AM05 gives Cu4Al3 [Immm] (remark: doubtful: it includes the strain energy of another functional's geometry) a formation energy per atom of -0.17 eV/atom.